crystal & symmetry & functional & result \\
\hline
monoclinic titanium manganese nickel germanide (Ti$_2$MnNiGe$_2$) & P2$_1$/m & r2SCAN+rVV10 & crystal density 6.90 g/cm³; atomization energy per atom 5.02 eV per atom; N(E$_F$) 0.453 per eV per atom \\
tetragonal scandium hafnium silicide (Sc$_2$HfSi) & P4$_2$/n & DFT (r2SCAN) & crystal density 5.95 g/cm³; energy above the convex hull of competing phases 57 meV per atom; atomization energy per atom 5.28 eV per atom; N(E$_F$) 0.85 per eV per atom \\
tetragonal nickel palladium telluride (NiPd$_5$Te) & P4/mmm & DFT (r2SCAN) & crystal density 10.35 g/cm³; energy above the convex hull of competing phases 49 meV per atom; atomization energy per atom 4.05 eV per atom; N(E$_F$) 0.43 per eV per atom \\
orthorhombic silver cobalt oxide (AgCo$_2$O$_4$) & Imma & r2SCAN+U & crystal density 6.74 g/cm³; energy above the convex hull of competing phases 127 meV per atom; N(E$_F$) 0.17 per eV per atom \\
tetragonal BaCo$_2$AsP & I4mm & DFT (r2SCAN) & crystal density 6.40 g/cm³; energy above the convex hull of competing phases 49 meV per atom; atomization energy per atom 4.29 eV per atom; N(E$_F$) 0.50 per eV per atom \\
V3O4F2 & Pmn21 & r2SCAN+U & crystal density 4.46 g/cm³; energy above the convex hull of competing phases 16 meV per atom \\
tetragonal lithium iron arsenide & P4/nmm & DFT (r2SCAN) & crystal density 4.84 g/cm³; energy above the convex hull of competing phases -11 meV per atom; atomization energy per atom 3.53 eV per atom; N(E$_F$) 0.08 per eV per atom \\
trigonal magnesium niobium oxide (Mg$_4$Nb$_2$O$_9$) & P$\bar{3}$c1 & DFT (r2SCAN) & crystal density 4.39 g/cm³; atomization energy per atom 6.02 eV per atom \\
orthorhombic zirconium platinum antimonide (Zr$_2$PtSb$_4$) & Cmcm & r2SCAN+rVV10 & crystal density 9.03 g/cm³; energy above the convex hull of competing phases 100 meV per atom; atomization energy per atom 4.83 eV per atom; N(E$_F$) 0.43 per eV per atom \\
orthorhombic silver germanide (Ag$_3$Ge$_2$) & Imma & DFT (r2SCAN) & crystal density 7.90 g/cm³; energy above the convex hull of competing phases 82 meV per atom; atomization energy per atom 3.19 eV per atom; N(E$_F$) 0.18 per eV per atom \\
rhombohedral Y$_5$AsP$_3$ & R3m & hybrid DFT (HSE06) & crystal density 4.53 g/cm³; energy above the convex hull of competing phases 34 meV per atom \\
hexagonal Cu$_2$Ge$_2$Te$_3$ & P6$_3$/mmc & r2SCAN+rVV10 & crystal density 5.83 g/cm³; energy above the convex hull of competing phases 117 meV per atom; atomization energy per atom 3.39 eV per atom; N(E$_F$) 0.21 per eV per atom \\